Calculated properties

Formula  Space group  Method  Remark  ΔH<sub>mix</sub> relative to TiP (I41md) and TaP (I41md) [meV per atom]
TaTi<sub>3</sub>P<sub>4</sub>  #5  SOGGA  doubtful: it includes the strain energy of another functional's geometry  4.688